## IrNbNiV (space group Pmmm, No. 47)
r2SCAN meta-GGA results
mean Nb Bader volume: 13.0 Å3
mean V Bader volume: 10.0 Å3
mean Ni Bader volume: 12.7 Å3
mean Ir Bader volume: 19.8 Å3

## O23Rb6Si10 (space group Amm2, No. 38)
r²SCAN shifted to the HSE06 gap results
direct absorption onset at α = 1 μm⁻¹: 6.42 eV
theoretical E_onset − Eg: 0.35 eV
direct absorption onset at α = 10 μm⁻¹: 8.30 eV
linear absorption coefficient (direct transitions, 589 nm): 0.00 per μm
theoretical maximum power conversion efficiency of a 0.5 μm thick solar cell from direct absorption: 0.0 %

## BaMg5Pt2 (space group Immm, No. 71)
r2SCAN meta-GGA results
distance between the nearest magnesium and platinum atoms: 2.59 Å
distance between the nearest barium and platinum atoms: 3.48 Å

## CaIn2Rh2 (space group P4/mbm, No. 127)
r2SCAN meta-GGA results
Rh 4d orbital occupancy per atom: 8.6
mean energy of the filled rhodium 4d states measured from the Fermi level: -2.28 eV
In 5s orbital occupancy per atom: 1.1
mean energy of the filled indium 5s states measured from the Fermi level: -6.37 eV
In 5p orbital occupancy per atom: 2.2
mean energy of the filled indium 5p states measured from the Fermi level: -3.22 eV